Computed values

According to harmonic transition-state theory on r2SCAN+rVV10//rev-vdW-DF2, CH3CH2CHC(ads) → CH3CHCHC(ads) + H(ads) on the Mo(110) surface (remark: the same calculation in rev-vdW-DF2 missed its lab check on barriers) has a log10 of the rate constant of the forward reaction in s⁻¹ at 200 °C of 11.0, a log10 of the rate constant of the forward reaction in s⁻¹ at 300 °C of 11.3, a log10 of the rate constant of the forward reaction in s⁻¹ at 400 °C of 11.6 and a log10 of the reverse rate constant in s⁻¹ at 300 °C, per site at unit coverages of 5.6.

At the harmonic transition-state theory on RPBE//rev-vdW-DF2 level, the reaction Ru(cyclo[CCHCHCHCHCH])* → Ru* + cyclo[CCHCHCHCHCH]* on Ru/Si-terminated CsCl-type RuSi(110) shows a log10 of the rate constant of the forward reaction in s⁻¹ at 200 °C of -2.0, a log10 of the rate constant of the forward reaction in s⁻¹ at 300 °C of 0.6, a log10 of the rate constant of the forward reaction in s⁻¹ at 400 °C of 2.4 and a log10 of the reverse rate constant in s⁻¹ at 300 °C, per site at unit coverages of 7.0.

According to harmonic transition-state theory on r2SCAN+rVV10//rev-vdW-DF2, the surface reaction Al(C2H5)3Br_ads → Al(C2H5)2Br_ads + C2H5_ads on Al3Ti(110), Al termination (remark: the same calculation in rev-vdW-DF2 missed its lab check on barriers; only an estimate, as no saddle converged; a reactant or product has no intact minimum) has a log10 of the rate constant of the forward reaction in s⁻¹ at 200 °C of 8.5, a log10 of the rate constant of the forward reaction in s⁻¹ at 300 °C of 9.3 and a log10 of the rate constant of the forward reaction in s⁻¹ at 400 °C of 9.8.

At the harmonic transition-state theory on RPBE//rev-vdW-DF2 level, the surface reaction Ta(CH3OH)(CH3O)N* → Ta(CH3O)N* + CH3OH* on the N termination of ε-phase TaN(10-11) (remark: the barrier may be far too high, as the path may not begin at the reactant's lowest pose) shows a log10 of the rate constant of the forward reaction in s⁻¹ at 200 °C of 10.6, a log10 of the rate constant of the forward reaction in s⁻¹ at 300 °C of 11.3, a log10 of the rate constant of the forward reaction in s⁻¹ at 400 °C of 11.8 and a log10 of the reverse rate constant in s⁻¹ at 300 °C, per site at unit coverages of 5.6.

At the harmonic transition-state theory on rev-vdW-DF2 level, the reaction Ru(cyclo[C(CH2CH2)CHCHCHCH])* → Ru* + cyclo[C(CH2CH2)CHCHCHCH]* on Ru(10-11) (remark: this method missed its lab check on barriers; DFT didn't follow the whole path) shows a log10 of the rate constant of the forward reaction in s⁻¹ at 200 °C of -1.8, a log10 of the rate constant of the forward reaction in s⁻¹ at 300 °C of 0.6, a log10 of the rate constant of the forward reaction in s⁻¹ at 400 °C of 2.3 and a log10 of the reverse rate constant in s⁻¹ at 300 °C, per site at unit coverages of -1.4.

At the harmonic transition-state theory on rev-vdW-DF2 level, the reaction EtCpH* → (EtCp)* + H* on Ni-terminated δ-Ni2Si(100) (axes b < a < c) (EtCpH: 1-ethylcyclopentadiene) (remark: this method missed its lab check on barriers) shows a log10 of the rate constant of the forward reaction in s⁻¹ at 200 °C of 6.2, a log10 of the rate constant of the forward reaction in s⁻¹ at 300 °C of 7.5, a log10 of the rate constant of the forward reaction in s⁻¹ at 400 °C of 8.4, a log10 of the reverse rate constant in s⁻¹ at 300 °C, per site at unit coverages of 7.8 and a log₁₀ of the surface reaction probability per collision from the gas phase at 300 °C of 0.0.

According to harmonic transition-state theory on optB88-vdW//rev-vdW-DF2, cleavage of fluorine from surface-bound CCCC(CF)O, with CCCC(C)O and F both staying adsorbed, on θ-CuAl2(001) terminated by aluminum (remark: the same calculation in rev-vdW-DF2 missed its lab check on barriers; the surface itself rearranges) has a log10 of the rate constant of the forward reaction in s⁻¹ at 200 °C of 13.0, a log10 of the rate constant of the forward reaction in s⁻¹ at 300 °C of 13.1, a log10 of the rate constant of the forward reaction in s⁻¹ at 400 °C of 13.1 and a log10 of the reverse rate constant in s⁻¹ at 300 °C, per site at unit coverages of -6.7.

At the harmonic transition-state theory on optB88-vdW//rev-vdW-DF2 level, NiO(Me-amd)* decomposition to NiO* and Me-amd* on Ni(111) (Me-amd: N,N'-dimethylacetamidinate) (remark: the same calculation in rev-vdW-DF2 missed its lab check on barriers) shows a log10 of the rate constant of the forward reaction in s⁻¹ at 200 °C of 5.4, a log10 of the rate constant of the forward reaction in s⁻¹ at 300 °C of 6.9, a log10 of the rate constant of the forward reaction in s⁻¹ at 400 °C of 7.9 and a log10 of the reverse rate constant in s⁻¹ at 300 °C, per site at unit coverages of 11.2.

At the harmonic transition-state theory on RPBE//rev-vdW-DF2 level, the reaction CH3O* → CH3* + O* on Rh(111) shows a log10 of the rate constant of the forward reaction in s⁻¹ at 200 °C of -1.1, a log10 of the rate constant of the forward reaction in s⁻¹ at 300 °C of 1.4, a log10 of the rate constant of the forward reaction in s⁻¹ at 400 °C of 3.1 and a log10 of the reverse rate constant in s⁻¹ at 300 °C, per site at unit coverages of -0.3.

According to harmonic transition-state theory on rev-vdW-DF2, the reaction CH2CHCCH* → CH2CHCC* + H* on Mo/N-terminated β-Mo2N(001) (remark: this method missed its lab check on barriers; the program warned about an electronic state) has a log10 of the rate constant of the forward reaction in s⁻¹ at 200 °C of 9.4, a log10 of the rate constant of the forward reaction in s⁻¹ at 300 °C of 10.0, a log10 of the rate constant of the forward reaction in s⁻¹ at 400 °C of 10.5, a log10 of the reverse rate constant in s⁻¹ at 300 °C, per site at unit coverages of 8.4 and a log₁₀ of the surface reaction probability per collision from the gas phase at 300 °C of 0.0.

According to harmonic transition-state theory on rev-vdW-DF2, conversion of the ring species cyclo[C(CHCH2)CHCHCHCH]* to cyclo[C(CHCH)CHCHCHCH]* with release of H* onto Ir(111) (remark: this method missed its lab check on barriers) has a log10 of the rate constant of the forward reaction in s⁻¹ at 200 °C of 6.8, a log10 of the rate constant of the forward reaction in s⁻¹ at 300 °C of 8.0, a log10 of the rate constant of the forward reaction in s⁻¹ at 400 °C of 8.8 and a log10 of the reverse rate constant in s⁻¹ at 300 °C, per site at unit coverages of 7.3.

At the harmonic transition-state theory on optB88-vdW//rev-vdW-DF2 level, the reaction Ru(CH3C(O)CC(CH3)O)(acac)2* → Ru(acac)2* + CH3C(O)CC(CH3)O* on Al-terminated RuAl(100) (acac: acetylacetonate) (remark: the same calculation in rev-vdW-DF2 missed its lab check on barriers; close to its periodic image, so may depend on the cell's size) shows a log10 of the rate constant of the forward reaction in s⁻¹ at 200 °C of 4.7, a log10 of the rate constant of the forward reaction in s⁻¹ at 300 °C of 6.5 and a log10 of the rate constant of the forward reaction in s⁻¹ at 400 °C of 7.8.

At the harmonic transition-state theory on r2SCAN+rVV10//rev-vdW-DF2 level, Al(N(CH3)2)2(Cp)* → Al(N(CH3)2)2* + (Cp)* on the Al/Ni-terminated NiAl(110) surface (remark: the same calculation in rev-vdW-DF2 missed its lab check on barriers) shows a log10 of the rate constant of the forward reaction in s⁻¹ at 200 °C of 5.6, a log10 of the rate constant of the forward reaction in s⁻¹ at 300 °C of 7.0, a log10 of the rate constant of the forward reaction in s⁻¹ at 400 °C of 8.0, a log10 of the reverse rate constant in s⁻¹ at 300 °C, per site at unit coverages of 3.7 and a log₁₀ of the surface reaction probability per collision from the gas phase at 300 °C of 0.0.

At the harmonic transition-state theory on r2SCAN+rVV10//rev-vdW-DF2 level, the elementary step SiH2F2* → SiH2F* + F* on the Si-terminated (011) surface of MnP-type RhSi (axes b < a < c) (remark: the same calculation in rev-vdW-DF2 missed its lab check on barriers; further bonds break past the saddle) shows a log10 of the rate constant of the forward reaction in s⁻¹ at 200 °C of 8.9, a log10 of the rate constant of the forward reaction in s⁻¹ at 300 °C of 9.5, a log10 of the rate constant of the forward reaction in s⁻¹ at 400 °C of 10.0, a log10 of the reverse rate constant in s⁻¹ at 300 °C, per site at unit coverages of 1.2 and a log₁₀ of the surface reaction probability per collision from the gas phase at 300 °C of -1.0.

At the harmonic transition-state theory on rev-vdW-DF2 level, CH3OH(ads) → CH3O(ads) + H(ads) on the W(110) surface (remark: this method missed its lab check on barriers) shows a log10 of the rate constant of the forward reaction in s⁻¹ at 200 °C of 10.9, a log10 of the rate constant of the forward reaction in s⁻¹ at 300 °C of 11.2, a log10 of the rate constant of the forward reaction in s⁻¹ at 400 °C of 11.4, a log10 of the reverse rate constant in s⁻¹ at 300 °C, per site at unit coverages of -1.9 and a log₁₀ of the surface reaction probability per collision from the gas phase at 300 °C of 0.0.

According to harmonic transition-state theory on rev-vdW-DF2, the reaction C2H2* → 2 CH* on Ni/Si-terminated NiSi(010) (axes b < a < c) (remark: this method missed its lab check on barriers; the barrier may be too low, as DFT didn't follow the whole path) has a log10 of the rate constant of the forward reaction in s⁻¹ at 200 °C of 1.5, a log10 of the rate constant of the forward reaction in s⁻¹ at 300 °C of 3.5, a log10 of the rate constant of the forward reaction in s⁻¹ at 400 °C of 4.9, a log10 of the reverse rate constant in s⁻¹ at 300 °C, per site at unit coverages of 2.8 and a log₁₀ of the surface reaction probability per collision from the gas phase at 300 °C of 0.0.